First-principles data

At the DFT-r2SCAN level, a Rh-for-Ga substitution in Al3GaP4 (space group P-43m) (an ordered alloy) shows a Bader charge on Rh for defect charge state q = +2 of 0.03 e, a Bader charge on Rh for defect charge state q = +1 of 0.05 e and a Bader charge on Rh for defect charge state q = -1 of 0.07 e.